Simulation summary

1. ML HfSe2/ML Ga2Se3 vdW heterostructure (Ga2Se3 in the polar α-In2Se3 phase), 1×1 on 1×1 cells, the polar layer strained to fit, the polar layer's dipole towards HfSe2, which lies on its fourfold side: optB86b-vdW (remark: not checked against measurements; rough, as the gap is nearly or fully closed) change in electrostatic potential from the vacuum below to the vacuum above 0.823 V
2. an α-In2Se3-type monolayer of AlInTe3 (Te-Al-Te-In-Te from the bottom), the polar form is the one with its fourfold metal below, in the reversed form with its fourfold metal above, on the polar form's lattice: PBEsol (remark: not checked against measurements) change in electrostatic potential from the vacuum below to the vacuum above 1.078 V
3. ML SnSe2/ML Ga2Se3 vdW heterostructure (Ga2Se3 in the polar α-In2Se3 phase), 1×1 on 1×1 cells, the polar layer strained to fit, the polar layer's dipole away from SnSe2, which lies on its sixfold side: HSE06-D3(BJ) on r2SCAN+rVV10 geometries (remark: not checked against measurements) change in electrostatic potential from the vacuum below to the vacuum above -1.302 V